{"formula": "sodalite-type Ca4Al6O13", "case": "Cu-for-Al substitution (Cu_Al), 1 in 12", "xc": "HSE06", "avg. dopant–NN distance (4 neighbors) [angstrom]": 1.812, "per-atom volume change ΔV/V0 [%]": -3.715}
{"formula": "In4Al3As4Sb3", "sg": "Cm", "case": "Sn substituting for Al (next to 3 As and 1 Sb), 1 in 9", "xc": "r2SCAN", "remark": "doubtful: the k-mesh, or the interpolation on it, may be too coarse", "avg. dopant–NN distance (4 neighbors) [angstrom]": 2.808}
{"formula": "SrCu3O4", "sg": "Pm-3n, no. 223", "case": "Sb-for-Cu substitution (Sb_Cu), 1 in 12", "xc": "r2SCAN", "remark": "doubtful", "avg. dopant–NN distance (4 neighbors) [angstrom]": 2.154}
{"formula": "Ga2TeS", "sg": "Cm", "case": "Zn substituting for Ga (site 1 of 6), 1 in 18", "xc": "r2SCAN+D3(BJ)", "remark": "doubtful: the k-mesh, or the interpolation on it, may be too coarse", "avg. dopant–NN distance (4 neighbors) [angstrom]": 2.376}
{"formula": "stannite Cu2ZnGeS4", "sg": "I-42m", "case": "Ni substituting for Cu, 1 in 10", "xc": "r2SCAN", "remark": "doubtful: the run may have ended in a false, metastable or unconverged electronic or spin state", "avg. dopant–NN distance (4 neighbors) [angstrom]": 2.230}
{"formula": "TeO2", "sg": "P2_12_12_1, no. 19", "case": "Si-for-Te substitution (Si_Te), 1 in 8", "xc": "PBEsol", "avg. dopant–NN distance (4 neighbors) [angstrom]": 1.644, "per-atom volume change ΔV/V0 [%]": 4.583}
{"formula": "Al2PN", "sg": "Cm", "case": "O substituting for P (site 1 of 2), 1 in 9", "xc": "r2SCAN", "remark": "doubtful: a label or description may not fit the structure that was computed", "avg. dopant–NN distance (4 neighbors) [angstrom]": 2.122}
{"formula": "chalcopyrite CuBS2", "case": "Sb-for-Cu substitution (Sb_Cu), 1 in 8", "xc": "r2SCAN", "remark": "doubtful: the cells may differ in a second way, such as a distortion that only some of them made, so their differences needn't come from the stated change", "avg. dopant–NN distance (4 neighbors) [angstrom]": 2.561}
{"formula": "CaSn2S4", "sg": "Ama2, no. 40", "case": "Bi-for-Sn substitution (Bi_Sn) (4-fold site), 25% Bi", "xc": "r2SCAN", "avg. dopant–NN distance (4 neighbors) [angstrom]": 2.717, "per-atom volume change ΔV/V0 [%]": -0.445}
{"formula": "4H-ZnS", "case": "Br-for-S substitution (Br_S) (site 1 of 2), 1 in 16", "xc": "r2SCAN", "remark": "doubtful: the cell may not be fully relaxed", "avg. dopant–NN distance (4 neighbors) [angstrom]": 2.665}
{"formula": "Ag3AsO4", "sg": "P-43n, no. 218", "case": "Mn-for-Ag substitution (Mn_Ag), 1 in 12", "xc": "r2SCAN", "avg. dopant–NN distance (4 neighbors) [angstrom]": 2.067, "per-atom volume change ΔV/V0 [%]": -0.205}
{"formula": "Bi2OS2", "sg": "Cmme, no. 67", "case": "I-for-S substitution (I_S) (4-fold site), 1 in 12", "xc": "r2SCAN+D3(BJ)", "remark": "doubtful: the cell, or its vacuum, may be too small for this result", "avg. dopant–NN distance (4 neighbors) [angstrom]": 3.042}